SiH(SiH₃)₂-SiH₃ + HO₂⁻ reaction in water (Si–Si bond oxidation, silicon cluster model), 3 extra explicit H2O, [etchant] = 1 M, multistep oxidation pathway by ωB97M-V/C-PCM//B3LYP-D4 (remark: this method missed its lab check) → Gibbs energy of the reactant complex relative to the separated reactants (25 °C) 23.0 kJ/mol, Gibbs energy of the first transition state relative to the separated reactants (Si-O forms, 25 °C) 27.2 kJ/mol, Gibbs energy of the intermediate relative to the separated reactants (with the bond whole, 25 °C) 9.1 kJ/mol, Gibbs energy of the second transition state relative to the separated reactants (Si-O forms, Si-Si breaks, O-O breaks and H transfer, 25 °C) 34.1 kJ/mol, Gibbs energy of the product complex relative to the separated reactants (25 °C) -485.0 kJ/mol
P21/c monoclinic phase of HfO₂ with Zr dopants occupying 50% of cation sites, unstressed, disorder represented by a single Hf₁₆Zr₁₆O₆₄ quasirandom cell by HSE06 on r2SCAN+rVV10 geometries → calculated band gap (counting any defect levels) 5.39 eV
reaction TiCpCl2* → TiCl2* + (Cp)* on N/Ti-terminated TiN(100) by harmonic transition-state theory on r2SCAN+rVV10//rev-vdW-DF2 (remark: the same calculation in rev-vdW-DF2 missed its lab check on barriers; DFT didn't follow the whole path) → log10 of the forward rate constant in s⁻¹ (200 °C) 1.7, log10 of the forward rate constant in s⁻¹ (300 °C) 3.8, log10 of the forward rate constant in s⁻¹ (400 °C) 5.3, log10 of the backward rate constant in s⁻¹ (300 °C, per site at unit coverages) 11.0
InGaZnO₄ (P2/m, #10), Li-H pair (Li_{Zn}–Hᵢ), Ga and Zn ordered in rows, charge +1, spin 1/2, about C1 symmetry, nucleus: Ga with 5 O at 1.85 to 2.11 Å, 1.97 Å from the atom with the most spin by PBEsol on HSE06 geometries → quadrupole coupling eQVzz/h of ⁶⁹Ga 16.1 MHz, net spin on the atom (in its Voronoi cell) -0.005 electrons
SiC (P63mc), cleavage on the (10-10) plane, 4H polytype, cut between atomic planes 0.89 Å apart, with Si and C outermost on both sides by DFT (r2SCAN) (remark: not checked against measurements) → relaxed work of separation (both faces together, in the 1×1 cell) 6.39 J/m², rigid work of separation (both faces together, unrelaxed) 7.58 J/m², peak traction (in rigid separation) 56.3 GPa, opening at the peak traction 0.54 Å, rigid work of separation per broken bond 3.66 eV
gas-phase ion-pair formation e⁻ + SiMeBr3 → SiBr3⁻ + CH3⁺ + e⁻ by ωB97M-V//ωB97X-D3(BJ) (remark: not checked against measurements) → thermochemical threshold energy at 0 K 10.44 eV
RuAl (Pm3̄m, #221), free-standing 1.12 nm thick (111) film, 13 atomic layers, Al-terminated on both sides, ordered Cl adlayer of 6.5 atoms/nm² on the top surface, T = 300 K, transport along [101̄], projected onto atomic spheres by DFT (r2SCAN) → share of the ballistic conductance (on the adsorbed Cl) 1.2 %, share of the ballistic conductance (layer 1 from the top, Al) 1.2 %, share of the ballistic conductance (layer 2 from the top, Ru) 18.1 %, share of the ballistic conductance (layer 3 from the top, Al) 0.8 %, share of the ballistic conductance (layer 4 from the top, Ru) 14.2 %, share of the ballistic conductance (layer 5 from the top, Al) 0.3 %
lanthanum-doped wurtzite GaN (16.7% of cation sites), (0001) film, -1% biaxial strain, one Ga₄₀La₈N₄₈ SQS, lowest-barrier unconstrained switching path found, 48 f.u. by r2SCAN+rVV10 (remark: not checked against measurements) → switching barrier 78.5 meV per formula unit